monoclinic TiGa$_2$F$_8$ (C2/m)
functional: GW (G0W0 from r2SCAN)
theoretical minimum vertical band gap: 5.134 eV

trigonal Cd$_3$Zn$_5$S$_6$Te$_2$ (P3m1)
functional: r²SCAN
elastic constant C$_{13}$: 39.80 GPa
elastic constant C$_{33}$: 114.8 GPa
elastic constant C$_{44}$: 19.23 GPa
polycrystalline Poisson's ratio ν (Hill average): 0.330
aggregate compressional wave velocity V$_P$: 4.387 km/s
transverse sound velocity v$_t$ of the polycrystalline aggregate: 2.209 km/s